Relaxed structures from a DFT study of interstitial O near the interface of amorphous HfO2 on amorphous Al2O3

They can include metastable forms and reference structures, such as a clean host or a free molecule. Learned potentials proposed many of the starting structures, and made any amorphous part.

A periodic cell (Al52Hf40O159, charge -2), relaxed in HSE06:
251
Lattice="11 0 0 0 11 0 0 0 23.3476" pbc="T T T"
Al 7.94 5.356 0.01
Al 3.331 7.207 0.06
Al 0.514 1.641 0.172
O 0.699 4.511 0.176
Hf 0.049 6.629 0.305
Hf 1.269 9.557 0.342
Hf 4.721 2.162 0.455
O 3.726 5.535 0.609
O 2.581 0.02 0.699
O 7.136 7.04 0.679
Hf 8.232 1.925 0.765
Hf 7.984 8.794 1.056
Hf 4.48 9.948 1.066
O 10.18 2.197 1.202
O 9.987 8.185 1.21
O 1.76 7.743 1.268
O 4.428 7.839 1.38
O 8.443 10.923 1.367
O 1.537 2.139 1.594
O 7.45 4.869 1.709
Hf 5.438 5.798 1.825
O 6.304 9.685 1.863
O 5.04 3.719 1.958
O 10.144 5.537 1.982
O 4.553 1.05 2.115
Hf 0.133 3.774 2.234
O 0.788 10.027 2.326
O 7.189 1.817 2.66
Hf 2.45 0.726 2.764
O 3.467 9.876 2.862
O 1.677 4.499 3.123
Hf 10.639 8.532 3.145
Hf 2.914 7.955 3.172
O 8.475 9.054 3.153
Hf 7.416 10.879 3.251
Hf 8.475 5.281 3.39
O 3.95 6.257 3.372
O 6.615 6.473 3.523
Hf 5.353 2.619 3.649
O 9.61 3.555 3.666
O 1.101 7.345 3.777
O 3.532 1.852 4.162
O 9.472 7.02 4.16
O 1.28 0.898 4.427
O 7.103 3.972 4.374
O 8.973 0.545 4.475
O 4.596 4.208 4.638
Hf 2.734 5.072 4.651
Hf 7.52 7.962 4.729
O 6.375 9.744 4.689
Hf 8.407 2.491 5.032
O 10.759 9.216 5.041
O 3.272 8.317 5.125
O 6.454 1.59 5.206
Hf 10.788 0.165 5.479
O 1.905 3.489 5.58
Hf 5.843 5.545 5.591
O 7.861 6.019 5.674
O 5.834 7.557 5.904
Hf 10.709 7.202 6.013
Hf 4.716 9.272 6.009
O 4.173 0.225 6.112
Hf 2.649 1.616 6.076
O 10.204 5.146 6.131
O 1.509 6.068 6.052
O 10.319 2.081 6.179
O 8.561 8.641 6.241
O 3.961 5.625 6.684
O 1.435 0.032 6.82
O 4.302 2.776 6.917
O 8.217 3.212 6.884
Hf 0.721 4.157 7.053
Hf 5.664 1.254 7.18
O 1.025 8.221 7.32
O 9.931 10.664 7.43
O 7.749 0.872 7.541
O 6.415 5.016 7.481
Hf 8.54 5.149 7.451
Hf 7.964 9.879 7.586
Hf 2.678 6.974 7.669
O 5.924 10.136 7.663
O 9.693 6.973 7.813
O 1.637 2.435 7.851
O 3.795 8.701 7.876
Hf 9.461 1.832 8.072
O 10.138 3.838 8.422
Hf 4.809 4.157 8.376
O 1.558 5.386 8.423
Hf 0.685 9.952 8.353
O 3.941 0.845 8.739
O 5.978 2.509 8.813
O 4.151 5.955 9.304
O 0.043 0.837 9.38
O 8.414 9.234 9.363
Hf 4.329 9.964 9.441
O 8.448 5.518 9.5
Hf 2.228 1.688 9.643
O 3.272 3.533 9.65
O 2.161 10.364 9.731
Hf 9.473 7.351 9.831
O 0.039 8.695 9.907
O 8.916 2.213 9.986
O 2.287 7.333 9.963
O 5.808 8.493 10.036
Hf 2.26 5.236 10.297
O 5.91 0.009 10.399
Hf 9.614 4.083 10.519
O 0.874 3.781 10.566
Hf 5.518 2.006 10.745
O 5.612 4.039 10.813
Hf 4.551 7.175 10.889
O 10.554 6.049 11
Hf 7.275 9.63 11.056
Hf 10.224 0.872 11.294
O 3.684 1.53 11.279
O 3.665 9.001 11.252
Hf 1.548 8.9 11.359
O 8.411 7.882 11.474
O 1.283 1.451 11.621
O 8.297 0.271 11.737
O 8.257 4.458 12.022
O 3.233 5.957 12.013
O 6.164 6.523 12.02
O 10.192 2.744 12.103
Al 6.525 4.776 12.05
O 10.996 10.118 12.093
Al 0.896 3.195 12.247
O 6.451 2.037 12.591
Al 2.73 1.203 12.76
Al 10.76 6.273 12.759
O 1.123 7.448 12.823
Al 7.516 7.339 12.953
O 6.867 9.096 12.979
O 0.671 4.789 13.113
O 2.116 10.443 13.234
Al 8.106 1.323 13.272
O 2.235 2.901 13.401
O 9.084 6.334 13.54
O 9.832 0.747 13.64
Al 2.736 6.576 13.642
O 4.229 0.614 13.65
O 6.577 4.583 13.83
Al 0.324 10.658 13.871
Al 8.364 4.54 13.952
O 3.519 8.175 13.991
Al 5.625 1.532 14.095
O 8.614 2.797 14.245
Al 3.567 10 14.277
O 7.008 0.457 14.464
O 4.367 5.844 14.455
Al 1.512 4.066 14.724
O 6.741 7.304 14.712
Al 6.812 9.692 14.651
O 0.846 1.175 14.9
Al 10.198 2.105 14.887
Al 4.874 7.508 15.011
Al 5.381 4.586 15.115
O 1.95 5.813 15.101
O 10.792 9.612 15.199
O 5.246 2.761 15.316
O 10.8 3.801 15.328
O 5.157 9.464 15.268
O 8.196 9.163 15.617
O 8.394 5.2 15.755
O 3.054 10.79 15.796
Al 8.166 7.283 15.885
O 2.356 3.159 16.036
Al 2.155 1.322 16.076
O 9.937 7.077 16.206
O 9.609 1.187 16.278
Al 9.3 10.394 16.346
Al 10.201 5.173 16.429
Al 0.027 8.44 16.511
O 4.233 7.301 16.658
O 5.822 4.909 16.838
Al 2.262 6.233 16.846
Al 4.302 10.266 17.03
Al 5.524 2.315 17.079
O 1.593 7.91 17.164
O 5.356 0.63 17.316
O 7.25 2.823 17.311
Al 7.576 4.661 17.293
O 0.665 5.521 17.363
Al 8.508 1.63 17.546
O 7.302 7.113 17.462
O 10.354 9.717 17.622
O 8.002 10.953 17.589
O 2.438 1.499 17.785
Al 5.538 7.51 17.814
Al 2.571 3.329 17.856
O 9.5 4.365 17.884
O 3.125 5.143 17.957
O 5.467 9.245 18.007
O 4.43 3.118 18.173
O 2.924 10.066 18.236
Al 4.831 4.835 18.501
Al 6.806 10.226 18.632
Al 2.062 8.658 18.703
O 1.095 3.522 18.948
Al 0.131 5.057 19.037
O 7.53 5.081 19.048
O 9.184 1.983 19.106
O 5.251 6.46 19.167
Al 7.945 6.943 19.25
Al 2.664 0.517 19.309
Al 10.668 10.379 19.25
O 7.621 8.845 19.431
Al 8.739 3.784 19.509
O 9.655 6.943 19.52
O 0.831 0.624 19.629
O 0.631 8.984 19.678
O 1.018 6.308 20.014
O 3.022 7.929 19.952
O 6.704 0.337 20.072
Al 0.935 2.314 20.236
O 2.696 2.048 20.296
O 5.118 4.34 20.404
O 10.15 4.302 20.449
O 9.433 10.71 20.43
Al 8.247 1.218 20.494
Al 10.908 7.6 20.522
O 7.67 2.926 20.644
O 3.744 10.647 20.564
Al 2.6 6.376 20.818
O 7.161 6.974 20.916
Al 3.736 3.202 21.042
Al 5.673 6.017 21.002
O 2.71 4.647 21.135
Al 7.216 8.696 21.13
Al 3.964 8.883 21.136
Al 5.291 0.252 21.263
O 5.095 2.088 21.424
O 5.643 9.341 21.459
Al 6.361 3.403 21.629
O 4.281 6.938 21.725
O 0.313 2.512 21.934
Al 10.273 4.098 22.221
O 0.119 8.257 22.213
Al 9.47 10.567 22.186
O 8.495 1.022 22.282
O 6.452 5.034 22.37
O 8.312 9.24 22.427
O 1.896 6.456 22.523
O 9.566 5.922 22.582
O 3.155 8.955 22.776
O 3.244 3.084 22.875
Al 2.471 4.688 22.959
O 0.002 10.988 22.977
O 5.192 0.26 23.067
O 8.807 3.713 23.096
O 6.538 2.66 23.312

A periodic cell (Al52Hf40O158), relaxed in r2SCAN:
250
Lattice="11 0 0 0 11 0 0 0 23.3476" pbc="T T T"
Al 3.325 7.149 0.026
O 0.769 4.52 0.144
O 7.208 7.587 0.083
Hf 0.064 6.558 0.236
Hf 1.246 9.5 0.333
Hf 4.72 2.275 0.437
O 2.471 0.171 0.539
O 9.68 3.123 0.518
O 3.73 5.439 0.56
Hf 8.212 1.856 0.802
Hf 4.577 9.957 0.966
Hf 8.167 9.043 1.078
O 1.782 7.605 1.165
O 10.092 8.234 1.165
O 4.479 7.793 1.321
O 8.664 0.014 1.477
O 7.442 5.346 1.467
O 1.016 1.937 1.675
O 6.37 9.837 1.815
Hf 5.29 5.769 1.898
O 4.438 1.161 2.029
O 5.101 3.745 1.952
O 10.21 5.65 1.995
Hf 0.102 3.778 2.14
O 0.931 9.847 2.355
O 7.087 1.774 2.613
O 3.485 9.927 2.633
Hf 2.379 0.719 2.753
O 1.662 4.42 3.052
Hf 2.888 8.015 3.076
Hf 8.437 5.317 3.232
Hf 10.675 8.352 3.167
O 8.467 9.057 3.184
O 3.884 6.297 3.356
Hf 7.394 10.912 3.399
O 9.541 3.514 3.479
O 6.58 6.486 3.512
Hf 5.296 2.624 3.672
O 1.176 7.186 3.709
O 3.483 1.839 4.141
O 9.404 6.954 4.165
O 7.115 4.007 4.276
O 1.271 0.85 4.436
O 8.981 0.593 4.483
O 4.522 4.24 4.599
Hf 2.594 5.168 4.628
Hf 7.453 7.943 4.739
O 6.365 9.774 4.747
Hf 8.405 2.557 5.021
O 3.19 8.568 4.954
O 10.769 9.171 4.986
O 6.466 1.582 5.138
Hf 10.773 0.125 5.487
O 1.898 3.517 5.575
Hf 5.709 5.576 5.645
O 7.727 6.088 5.798
O 5.737 7.606 5.863
Hf 4.62 9.293 6.036
O 4.181 0.277 6.073
Hf 2.628 1.637 6.109
O 10.037 5.09 6.127
O 1.308 6.056 6.055
Hf 10.502 7.182 6.098
O 10.295 2.111 6.178
O 8.584 8.613 6.225
O 3.798 5.881 6.46
O 1.414 0.029 6.835
O 8.088 3.185 6.886
O 4.331 2.82 6.995
Hf 0.618 4.13 7.016
Hf 5.649 1.248 7.19
O 0.899 8.211 7.32
O 9.895 10.637 7.407
O 7.718 0.827 7.505
O 6.255 5.005 7.522
Hf 8.403 5.117 7.491
Hf 7.915 9.839 7.585
Hf 2.534 6.957 7.668
O 5.871 10.124 7.689
O 1.592 2.436 7.839
O 3.681 8.705 7.843
O 9.584 6.926 7.869
Hf 9.414 1.803 8.076
O 10.052 3.812 8.417
O 1.486 5.333 8.408
Hf 0.636 9.943 8.368
Hf 4.862 4.035 8.627
O 3.851 0.793 8.656
O 5.988 2.36 8.925
O 4.102 5.907 9.294
O 10.981 0.824 9.367
O 8.381 9.248 9.375
Hf 4.269 9.937 9.425
O 8.358 5.487 9.543
Hf 2.199 1.664 9.616
O 3.168 3.52 9.694
O 2.112 10.347 9.75
O 2.21 7.316 9.931
Hf 9.42 7.333 9.875
O 10.979 8.69 9.919
O 8.837 2.183 9.98
O 5.781 8.46 10.01
Hf 2.164 5.239 10.302
O 5.843 10.951 10.421
Hf 9.571 4.05 10.513
O 0.769 3.787 10.556
O 5.608 3.996 10.779
Hf 5.596 1.9 10.882
Hf 4.528 7.139 10.864
O 10.529 6.049 11.004
Hf 7.233 9.605 11.072
O 3.713 1.497 11.249
O 3.628 8.958 11.236
Hf 10.175 0.838 11.29
Hf 1.51 8.891 11.357
O 8.367 7.872 11.503
O 1.272 1.446 11.584
O 8.228 0.278 11.765
O 8.241 4.43 12.033
Al 6.513 4.763 12.04
O 3.206 5.951 12.014
O 6.133 6.505 12.017
O 10.144 2.693 12.1
O 10.963 10.111 12.102
Al 0.851 3.169 12.225
Al 2.732 1.208 12.727
O 6.452 2.082 12.705
Al 10.742 6.268 12.768
O 1.112 7.446 12.831
Al 7.475 7.326 12.986
O 6.82 9.092 13.006
O 0.622 4.762 13.104
O 2.111 10.457 13.204
Al 8.11 1.337 13.326
O 2.221 2.898 13.362
O 9.067 6.325 13.553
Al 2.746 6.61 13.637
O 4.225 0.646 13.673
O 9.814 0.733 13.676
O 6.584 4.621 13.832
Al 0.322 10.665 13.872
Al 8.369 4.545 13.959
O 3.528 8.203 14.012
Al 5.609 1.548 14.213
O 8.624 2.812 14.293
Al 3.55 10.015 14.268
O 7.016 0.481 14.527
O 4.363 5.897 14.499
Al 1.513 4.065 14.679
Al 6.828 9.721 14.67
O 6.753 7.292 14.751
O 0.844 1.181 14.914
Al 10.201 2.099 14.93
Al 4.896 7.557 15.041
Al 5.396 4.646 15.11
O 1.938 5.821 15.069
O 10.815 9.612 15.197
O 5.21 2.858 15.344
O 5.179 9.498 15.304
O 10.827 3.789 15.352
O 8.22 9.171 15.612
O 8.418 5.198 15.791
O 3.02 10.747 15.792
Al 8.203 7.298 15.905
O 2.397 3.172 15.989
Al 2.188 1.308 16.052
O 9.983 7.066 16.201
O 9.584 1.175 16.317
Al 10.239 5.169 16.429
Al 9.317 10.38 16.363
Al 0.072 8.435 16.485
O 4.354 7.396 16.717
Al 2.248 6.233 16.808
O 5.866 4.898 16.865
Al 4.376 10.284 16.987
O 5.251 0.763 17.131
Al 5.481 2.424 17.104
O 1.64 7.909 17.142
O 7.229 2.821 17.332
Al 7.646 4.614 17.309
O 0.716 5.492 17.355
O 7.392 7.232 17.523
Al 8.455 1.593 17.574
O 10.373 9.674 17.623
O 8.03 10.896 17.69
O 2.478 1.533 17.76
Al 2.542 3.374 17.776
O 9.59 4.36 17.922
O 3.202 5.179 17.878
Al 5.65 7.666 17.852
O 5.59 9.388 18.094
O 3.007 10.057 18.218
O 4.403 3.162 18.388
Al 4.915 4.988 18.429
Al 2.149 8.644 18.676
Al 6.992 10.132 18.867
O 1.185 3.547 18.96
Al 0.153 5.05 19.034
O 7.62 5.113 19.031
O 9.104 2.066 19.113
O 5.342 6.586 19.187
Al 10.729 10.375 19.214
Al 2.72 0.493 19.259
Al 8.037 6.944 19.305
O 9.769 6.833 19.503
O 0.891 0.621 19.571
Al 8.821 3.841 19.569
O 7.664 8.754 19.735
O 0.703 8.979 19.661
O 3.086 7.916 19.948
O 1.145 6.248 19.957
O 6.738 0.429 20.127
Al 1.032 2.302 20.202
O 5.376 4.412 20.229
O 2.782 1.981 20.295
O 9.482 10.824 20.343
Al 4.005 3.201 20.379
Al 8.282 1.309 20.531
O 10.267 4.226 20.535
Al 0.033 7.552 20.454
O 3.828 10.633 20.558
Al 2.709 6.308 20.778
O 7.845 3.074 20.867
Al 5.701 6.048 20.962
O 3.019 4.53 21.122
O 7.338 6.792 21.051
Al 4.022 8.876 21.149
Al 5.333 0.281 21.279
O 5.088 2.24 21.438
Al 7.279 8.525 21.53
O 5.699 9.342 21.607
Al 6.393 3.486 21.664
O 4.34 6.957 21.72
O 0.508 2.437 21.911
Al 9.64 10.71 22.082
O 0.11 8.103 22.165
O 8.579 1.091 22.297
Al 10.382 3.891 22.342
O 6.286 5.08 22.439
O 1.958 6.348 22.421
O 8.521 9.434 22.442
O 9.462 5.58 22.69
O 3.148 8.959 22.786
Al 2.516 4.559 22.891
O 0.167 10.988 22.868
O 5.232 0.394 23.057
Al 7.73 5.918 23.085
O 2.854 2.802 23.236
Al 1.382 1.552 23.277
O 6.655 2.734 23.319

A periodic cell (Al104Hf80O317, charge +2), relaxed in HSE06:
501
Lattice="11 11 0 -11 11 0 0 0 23.3476" pbc="T T T"
Al 3.363 7.134 0.033
O -3.866 7.789 0.049
O 0.727 4.555 0.149
Hf 0.107 6.63 0.127
O 7.357 7.574 0.058
O -4.525 13.586 0.05
O 0.742 15.518 0.115
Hf 0.05 17.613 0.118
Hf -5.788 9.301 0.425
Hf 1.287 9.505 0.377
Hf 4.685 13.206 0.404
O -1.488 3.348 0.508
Hf -9.269 9.668 0.526
O -1.346 14.111 0.526
O 3.683 16.287 0.509
O 3.729 5.422 0.582
O 2.46 11.175 0.574
Hf -6.436 13.04 0.614
Hf -2.824 12.879 0.798
Hf 8.227 12.893 0.79
O -8.569 11.56 0.923
Hf 4.652 9.905 0.964
O -0.723 8.359 1.098
Hf 8.281 9.042 1.064
Hf -2.623 9.108 1.054
O 1.914 18.575 1.074
O -6.39 7.458 1.152
O 1.823 7.59 1.164
O -0.742 19.323 1.18
O 4.524 7.745 1.338
O -3.614 5.491 1.418
O 8.681 11.037 1.488
O -2.263 11.055 1.471
O -3.583 16.297 1.496
O 0.439 2.005 1.587
O -7.344 9.666 1.707
O 1.015 12.947 1.696
O -4.465 9.823 1.759
O 6.447 9.792 1.785
Hf 5.279 5.672 1.925
O 5.112 14.639 1.917
Hf 5.251 16.627 1.932
O -0.758 5.908 2.024
O 4.463 12.122 2.029
O -5.975 14.653 2.02
O -0.773 16.738 2.014
Hf 0.114 14.823 2.104
Hf 0.017 4.037 2.159
O 0.116 0.936 2.443
O 1.022 9.767 2.422
O -6.326 12.102 2.37
O 1.35 20.584 2.545
O 3.547 9.906 2.602
O -3.76 12.821 2.699
O 7.133 12.785 2.655
Hf 2.392 11.684 2.75
Hf -7.996 8.036 2.85
O 1.667 15.452 3.025
O 1.62 4.362 3.114
Hf 2.965 8.005 3.062
Hf -0.237 8.159 3.143
O -2.444 9.013 3.138
Hf -8.052 11.201 3.07
Hf -2.652 5.389 3.215
O 8.539 9.026 3.165
Hf -0.201 19.208 3.168
Hf 7.466 10.892 3.338
Hf -2.557 16.326 3.256
O 3.928 6.26 3.387
Hf -3.499 10.926 3.355
O 3.935 17.362 3.388
O -1.496 3.651 3.467
O -4.431 6.494 3.526
O -1.426 14.571 3.487
O -4.388 17.497 3.522
O 0.947 0.998 3.601
O 1.307 7.071 3.726
Hf 5.279 13.598 3.686
Hf -5.676 13.615 3.786
O 1.432 18.172 3.774
O 3.481 12.831 4.136
O -1.615 6.926 4.211
O -1.507 17.948 4.211
O -3.888 4.079 4.268
O -7.526 9.535 4.28
O -3.885 15.007 4.284
O 1.293 11.831 4.446
O -7.588 12.691 4.369
O -1.961 11.573 4.494
O 8.963 11.643 4.499
O 4.52 15.28 4.536
Hf 2.545 16.255 4.595
Hf 2.58 5.21 4.652
Hf -3.546 7.986 4.72
Hf 7.49 7.961 4.734
O -4.548 9.849 4.711
O 6.441 9.803 4.741
O -6.494 15.215 4.66
O 3.258 8.608 4.917
O -0.161 9.075 4.934
O -0.178 20.24 4.874
Hf -2.522 13.558 5.009
Hf 8.378 13.609 5.011
O -4.447 12.619 5.216
O 6.447 12.689 5.203
Hf 10.792 11.201 5.39
Hf -0.179 11.04 5.472
Hf -5.343 5.641 5.609
O 1.92 14.57 5.579
Hf -5.282 16.608 5.644
O 1.981 3.548 5.69
O -5.378 7.702 5.686
O -3.244 17.09 5.779
O -3.355 6.208 5.873
O 5.79 7.643 5.866
Hf 4.655 9.323 6.038
Hf -6.299 9.47 5.967
O -0.683 2.17 6.115
O 1.28 6.064 6.085
O 4.195 11.308 6.095
Hf 2.625 12.659 6.102
O -0.964 16.088 6.147
O 1.269 17.086 6.087
Hf -0.539 18.197 6.136
O -0.999 5.168 6.201
Hf -0.535 7.23 6.155
O -2.391 8.669 6.17
O -6.636 11.415 6.211
O -0.689 13.076 6.163
O -2.353 19.619 6.219
O 3.795 5.974 6.414
Hf -8.133 12.828 6.444
O 3.75 17.036 6.365
O -9.523 11.17 6.533
O 1.439 11.024 6.84
O -2.884 3.237 6.881
O -2.908 14.156 6.893
Hf 0.605 4.189 7.035
O 4.319 13.843 7.028
Hf 0.639 15.155 7.018
O -6.498 13.925 7.104
Hf -5.134 12.335 7.248
Hf 5.657 12.282 7.209
O 0.903 8.21 7.348
O 9.966 10.693 7.275
O 0.918 19.284 7.261
O -1.038 10.586 7.395
O -4.811 5.025 7.486
Hf -2.649 5.17 7.51
Hf 7.946 9.882 7.548
O 7.758 11.864 7.517
O -4.722 16.061 7.528
Hf -2.585 16.095 7.494
Hf -3.002 9.822 7.62
O -5.043 10.14 7.621
O -3.163 11.803 7.646
Hf 2.545 6.985 7.674
O -7.352 8.811 7.686
O 5.915 10.15 7.671
Hf 2.512 17.991 7.684
O 3.692 8.739 7.832
O 1.57 13.437 7.842
O 1.549 2.487 7.934
O -1.5 7.025 7.904
O -1.416 17.92 7.886
Hf -1.549 1.852 8.051
Hf -1.456 12.8 8.096
Hf 0.68 21.02 8.301
O -0.939 3.846 8.434
O 1.506 5.366 8.432
Hf 0.685 9.945 8.398
O -0.931 14.822 8.417
O 1.508 16.348 8.408
O -7.223 11.882 8.633
O 3.871 11.812 8.688
Hf 4.871 15.038 8.663
Hf -6.003 15.103 8.773
O 6.006 13.378 8.947
O -4.923 13.37 9.033
O -0.026 0.813 9.341
O 4.16 5.937 9.348
O 8.384 9.28 9.34
O 4.099 16.933 9.28
O -2.601 9.263 9.429
Hf -6.755 9.979 9.371
Hf 4.275 9.95 9.442
O 0.005 11.794 9.384
O -2.62 16.491 9.547
O -2.642 5.504 9.554
Hf 2.216 12.677 9.631
O 3.236 3.562 9.682
O -8.88 10.387 9.7
Hf -8.818 12.758 9.72
O 3.16 14.544 9.704
O 2.142 10.359 9.777
O -0.005 19.769 9.806
Hf -1.569 7.354 9.918
O 0.012 8.681 9.944
O 2.209 18.347 9.886
Hf -1.567 18.36 9.867
O -2.119 2.19 9.962
O 2.274 7.336 9.953
O -5.25 8.495 9.956
O 5.777 8.482 10.024
O -2.068 13.188 10
Hf 2.218 5.254 10.312
Hf 2.158 16.256 10.307
O -5.214 10.96 10.408
O 5.84 10.961 10.433
Hf -1.424 4.066 10.521
Hf -1.416 15.062 10.532
O 0.86 3.755 10.572
O 0.77 14.803 10.562
Hf -6.477 7.171 10.847
O -5.383 14.995 10.85
O 5.595 15.001 10.793
Hf 4.527 7.186 10.919
Hf 5.59 12.903 10.904
O -0.473 6.028 11.023
Hf -5.413 12.89 10.952
O -0.447 17.091 10.99
Hf -3.799 9.618 11.079
Hf 7.24 9.618 11.06
O -7.392 8.996 11.176
Hf -0.843 0.857 11.285
O 3.641 8.998 11.273
Hf -0.834 11.863 11.324
O -7.318 12.541 11.286
O 3.705 12.518 11.267
Hf 1.495 19.914 11.319
Hf 1.523 8.913 11.4
O -2.645 7.896 11.522
O -2.619 18.892 11.483
O 1.245 1.432 11.626
O 1.272 12.457 11.583
O -2.807 11.295 11.763
O 8.219 11.302 11.752
O -2.773 4.432 12.024
Al -4.494 4.78 12.038
O 3.217 5.954 12.038
O -4.873 6.523 11.993
O 6.153 6.523 12.033
O -2.76 15.426 12.047
O 3.207 16.99 11.988
O -0.853 2.724 12.081
O -0.035 10.122 12.113
O -0.839 13.716 12.137
Al -4.477 15.789 12.083
O -0.047 21.108 12.073
Al 0.861 14.181 12.231
Al 0.847 3.178 12.257
Al 2.723 12.209 12.741
O 6.437 13.077 12.722
Al -0.256 6.262 12.788
O 1.11 7.44 12.84
Al -8.289 12.202 12.769
O -4.566 13.061 12.754
Al -0.249 17.283 12.763
O 1.115 18.469 12.8
Al -3.538 7.329 12.987
O -4.214 9.094 13
O 6.856 9.101 12.998
Al -3.495 18.342 12.985
O 0.623 4.762 13.127
O 0.654 15.789 13.08
O 2.108 10.449 13.21
O -8.905 10.455 13.213
Al 8.093 12.334 13.328
O 2.202 2.886 13.395
Al -2.919 12.312 13.356
O 2.21 13.893 13.374
O -1.928 17.325 13.537
O -1.941 6.32 13.558
O 9.818 11.751 13.641
Al 2.741 17.609 13.627
Al 2.747 6.598 13.663
O -6.782 11.625 13.669
O 4.213 11.645 13.682
O -1.203 11.724 13.665
O -4.419 4.641 13.826
Al 0.314 10.658 13.882
O -4.426 15.608 13.854
Al 0.306 21.661 13.858
Al -2.638 4.542 13.953
O -7.472 8.2 13.999
O 3.531 8.193 14.019
Al -2.636 15.526 13.966
Al 5.602 12.529 14.232
O -2.383 2.81 14.281
Al -7.465 10.007 14.274
Al 3.549 10.01 14.276
Al -5.409 12.515 14.25
O -2.404 13.788 14.301
O 4.363 5.891 14.521
O 7.014 11.463 14.521
O 4.361 16.89 14.483
O -4.002 11.447 14.551
Al 1.496 4.057 14.704
O -4.251 7.306 14.744
O 6.756 7.313 14.744
Al -4.187 9.683 14.679
Al 6.831 9.701 14.671
Al 1.496 15.056 14.677
O 0.821 1.168 14.927
Al -0.816 2.092 14.93
O 0.827 12.166 14.913
Al -0.818 13.085 14.92
Al -6.116 7.545 15.036
O 1.936 5.806 15.088
Al 4.897 7.551 15.056
Al -5.623 15.622 15.125
Al 5.395 15.644 15.105
O 1.936 16.804 15.052
O -0.197 9.601 15.199
O -0.218 20.605 15.17
O -5.84 9.492 15.315
O 5.179 9.493 15.302
O 5.22 13.859 15.344
O -0.208 14.785 15.298
O -0.192 3.778 15.359
O -5.83 13.831 15.359
O -2.784 9.15 15.611
O 8.205 9.168 15.643
O -2.591 5.192 15.799
O 3.023 10.738 15.797
O -7.982 10.761 15.791
O -2.614 16.184 15.778
Al -2.785 7.273 15.89
Al -2.819 18.294 15.916
O 2.369 3.165 16.015
Al 2.177 12.29 16.049
O 2.361 14.155 15.994
Al -8.836 12.306 16.062
O -1.008 7.046 16.197
O -1.042 18.045 16.175
O -1.434 12.162 16.316
O 9.549 12.171 16.308
Al -0.773 5.153 16.44
Al -1.698 10.367 16.357
Al 9.305 10.378 16.374
Al -0.816 16.137 16.403
Al 0.041 19.416 16.442
Al 0.065 8.426 16.487
O -6.617 7.374 16.71
O 4.36 7.405 16.732
Al 2.227 6.208 16.826
Al 2.178 17.174 16.796
O -5.162 15.861 16.873
O 5.861 15.875 16.867
Al -6.638 10.265 16.986
Al 4.405 10.28 16.983
O 1.632 7.886 17.146
O 5.267 11.766 17.103
Al -5.558 13.41 17.12
Al 5.488 13.427 17.101
O 1.606 18.861 17.087
O -5.778 11.747 17.194
Al -3.358 4.614 17.329
O -3.811 13.787 17.301
Al -3.373 15.567 17.298
O 0.665 16.415 17.314
O 0.705 5.453 17.372
O 7.234 13.817 17.381
O -3.59 7.202 17.514
O -3.632 18.198 17.525
O -0.646 9.665 17.613
Al -2.575 12.584 17.562
Al 8.464 12.586 17.609
O -0.61 20.664 17.6
O -2.995 10.886 17.687
O 8.063 10.886 17.737
Al 2.511 3.371 17.797
Al -5.327 7.642 17.83
O -8.546 12.527 17.77
O 2.467 12.505 17.754
Al 2.507 14.344 17.779
O -1.429 4.348 17.934
O 3.19 5.169 17.902
Al 5.644 7.659 17.872
O -1.481 15.293 17.886
O 3.166 16.166 17.878
O -5.431 9.359 18.102
O 5.631 9.385 18.112
O -8.031 10.023 18.19
O 3.043 10.036 18.212
Al 4.912 4.97 18.449
O -6.626 14.151 18.419
O 4.379 14.151 18.369
Al 4.883 15.975 18.403
Al 2.118 19.595 18.612
Al 2.182 8.628 18.663
Al -4.042 10.134 18.853
Al 7.045 10.091 18.906
O 1.134 14.499 18.947
O 1.164 3.52 19.004
Al 0.065 15.987 18.99
O -3.451 16.052 19.023
O -1.852 2.044 19.142
Al 0.139 5.033 19.054
O -3.375 5.108 19.064
O -2.006 13.058 19.128
O -5.619 6.558 19.166
O 5.343 6.564 19.201
Al -0.268 10.37 19.188
Al -8.298 11.465 19.23
Al -0.259 21.325 19.206
Al -2.952 6.924 19.288
Al 2.728 11.465 19.251
O -1.255 17.68 19.328
Al -2.993 17.881 19.282
O -1.226 6.851 19.486
Al -2.192 3.812 19.579
O 0.721 8.978 19.609
O -10.103 11.573 19.58
O 0.899 11.595 19.575
Al -2.266 14.808 19.598
O 0.683 19.897 19.616
O -3.361 8.74 19.707
O 7.745 8.709 19.743
O 3.082 18.832 19.842
O 1.118 17.176 19.861
O 1.149 6.229 19.961
O 3.088 7.9 19.962
Al 1.018 2.253 20.223
O -4.306 11.367 20.184
O 6.814 11.382 20.184
Al 1.041 13.273 20.204
O 5.371 15.375 20.203
O -1.517 10.842 20.312
O -8.236 12.927 20.322
O 2.787 12.947 20.275
Al 4.012 14.162 20.347
O -5.672 15.39 20.283
Al -0.043 18.438 20.301
Al 0.06 7.561 20.398
O 9.555 10.79 20.384
Al -7.039 14.186 20.387
O -7.144 10.573 20.489
O 3.863 10.598 20.55
Al -2.777 12.292 20.549
O -0.801 15.19 20.525
O -0.779 4.272 20.557
Al 8.367 12.264 20.581
Al 2.668 17.231 20.682
Al 2.719 6.287 20.778
Al -5.275 6 20.91
O -3.239 14.041 20.93
O 7.854 14.021 20.88
Al 5.718 6.016 20.981
Al -6.99 8.807 21.001
O -3.652 17.754 21.035
O 2.975 4.497 21.15
O -3.638 6.799 21.09
O 2.986 15.47 21.068
Al 4.055 8.847 21.155
Al 5.367 11.232 21.268
Al -5.765 11.363 21.275
O 5.088 13.209 21.421
Al -3.643 8.545 21.478
Al 7.359 8.492 21.548
O -5.987 13.196 21.456
O -6.673 6.869 21.634
O 5.746 9.287 21.599
O 4.347 6.922 21.727
O -5.307 9.224 21.654
Al 6.395 14.449 21.654
Al -4.693 14.433 21.756
O 0.453 2.451 21.931
O 0.484 13.423 21.904
Al -1.301 10.753 22.036
O -0.201 18.861 21.976
O 0.168 8.124 22.093
Al 9.813 10.674 22.117
Al -0.684 3.944 22.341
O -2.429 12.07 22.306
O 8.806 12.12 22.339
Al -0.652 14.876 22.332
O 1.924 17.31 22.329
O -4.686 5.061 22.398
O 1.98 6.343 22.426
O -2.384 9.433 22.385
O 8.557 9.505 22.455
O -4.703 16.049 22.481
O -7.78 8.881 22.637
O -1.559 5.73 22.695
O -1.561 16.493 22.725
O 3.198 8.947 22.81
Al 2.466 15.469 22.826
Al 2.51 4.562 22.913
O -10.583 10.891 22.873
O 0.193 10.985 22.88
Al -3.32 6.032 23.014
O 5.232 11.348 23.037
O -5.931 11.239 23.066
Al -3.254 16.869 23.119
O 2.819 13.73 23.19
Al 1.313 1.608 23.308
O 2.773 2.825 23.343
Al 1.351 12.538 23.292
O 6.636 13.665 23.301
Al 3.325 17.977 23.253
